Al2GaN3 (space group Cm), Ge incorporated on the Ga sublattice (GeGa) (site 2 of 2), site fraction 1/6
functional: LDA
remark: doubtful: it includes the strain energy of another functional's geometry
substitution energy: 2.75 eV

Al3As2P (space group P3m1)
functional: SevenNet-l3i5 (machine-learned potential)
volume: 22.5 Å³ per atom

GeN2OSi (space group Cm), neutral vacant Ge site (VGe), 30 atoms per supercell, pure elements as reference
functional: PET-OMat-S (machine-learned potential)
formation energy: 9.81 eV

Cs2O (space group Pnnm), (001) surface, 6.3 Å film
functional: HSEsol
electron affinity: 1.10 eV
experiment: Cs2O (phase not stated): electron affinity = 0.6 eV (layer in Ag-O-Cs photocathode)

HfSnS2Se2 (space group Pm), sheet, 1 layer
functional: PBE+D3(BJ)
remark: doubtful
work function: 5.92 eV

Hf2N5Ti2Zr (space group Imm2)
functional: r2SCAN
formation energy: -1.96 eV per atom

Mg3O7Ti2 (space group Cmc21), vanadium incorporated on the Ti sublattice, with 25% vanadium
functional: r2SCAN
lattice constant a: 17.61 Å
lattice constant b: 5.119 Å
lattice constant c: 5.316 Å
mean distance from the doped site to its 6 nearest neighbours: 1.935 Å
change in volume per atom: -0.793 %

Hg2Mg (space group I4/mmm)
functional: PBEsol
lattice constant a: 3.807 Å
lattice constant c: 8.760 Å
density: 11.13 g/cm³
mean distance to the nearest neighbour: 2.920 Å
shortest distance between two atoms: 2.920 Å
experiment: a = 3.83, c = 8.78 Å (C11, CaC2 type)

HfO4V(100) slab (space group Cmmm), 13.1 Å slab
functional: LDA
remark: doubtful: it includes the strain energy of another functional's geometry
surface energy: 1.03 J/m²

CuOSY(11-20) slab (space group R3m), 5.7 Å slab
functional: WC
remark: doubtful: it includes the strain energy of another functional's geometry
surface energy: 0.97 J/m²

C5Ta2TiW2(110) slab (space group I4/mmm), 6.6 Å slab
functional: PBEsol
calculated band gap: 0.00 eV

InAl5N6 (space group P3m1), O substituting for N (site 2 of 6), 16.7% O
functional: HSE06
remark: doubtful
net spin moment of the cell: 0.056 μB
largest spin moment on one atom: 0.013 μB

PdNiGeSi (space group P21), (001) surface, 11.1 Å film
functional: r2SCAN
surface energy: 0.99 J/m²

AlB2P3(110) slab (space group Cmc21), 15.5 Å slab
functional: PBE0@PBE
calculated band gap: 2.26 eV

4H-Ge (space group P63/mmc), neutral Ge vacancy (site 1 of 2), 32-atom cell, from the pure elements
functional: SevenNet-0 (machine-learned potential)
formation energy: 1.07 eV

In2GaAlSb4 (space group Pm)
functional: PBE
lattice constant a: 7.861 Å
lattice constant b: 4.551 Å
lattice constant c: 7.882 Å